HSE06 gives Tc on C's site in C [Fd-3m] (charge 0, spin 1/2, about D2d symmetry, nucleus: C with 4 C at 1.52 to 1.55 Å, 3.92 Å from the atom with the most spin, mean of 4 alike) a principal ¹³C hyperfine value (smallest in size) of 2.85 MHz, a principal ¹³C hyperfine value (middle in size) of 2.92 MHz, a principal ¹³C hyperfine value (largest in size) of 5.04 MHz and a core-polarization part of the isotropic ¹³C hyperfine coupling of -0.38 MHz.
HSE06 gives a W_{Si} center in zinc-blende silicon carbide (3C polytype, charge 0, spin 1, about Td symmetry, nucleus: C with 4 Si at 1.88 to 1.89 Å, 4.78 Å from the atom with the most spin, mean of 12 alike) a principal ¹³C hyperfine value (smallest in size) of 2.32 MHz, a principal ¹³C hyperfine value (middle in size) of 2.36 MHz, a principal ¹³C hyperfine value (largest in size) of 3.15 MHz and a core-polarization part of the isotropic ¹³C hyperfine coupling of -0.06 MHz.